First-principles data

DD-RSH-CAM run on ferroelectric LiNbO3 [R3c], Ag on Nb's site finished: distance from the Ag atom to its nearest neighbour, O (charge +6) = 1.90 Å, displacement of the Ag atom from the lattice site (charge +6) = 0.44 Å, distance from the Ag atom to its nearest neighbour, O (charge +4) = 1.93 Å, displacement of the Ag atom from the lattice site (charge +4) = 0.40 Å, distance from the Ag atom to its nearest neighbour, O (charge +3) = 1.93 Å, displacement of the Ag atom from the lattice site (charge +3) = 0.35 Å
r²SCAN run on rutile GeO2, Ag-on-Ge substitution (AgGe) (remark: this charge state isn't settled) finished: distance from the Ag atom to its nearest neighbour, O (charge -2) = 2.06 Å, displacement of the Ag atom from the lattice site (charge -2) = 0.00 Å